{"formula": "MgPdGa", "case": "(10-10) film, about 8 Å thick (on the ordered crystal's own axes)", "xc": "HSE06", "work function φ [eV]": 4.22}
{"formula": "trigonal NbW₃Se₇Te", "sg": "P3m1, trigonal", "case": "neutral Se vacancy defect (site 3 of 7), 48 atoms per supercell, pure elements as reference", "xc": "optB88-vdW", "remark": "doubtful: it includes the strain energy of another functional's geometry", "formation energy [eV]": 3.28}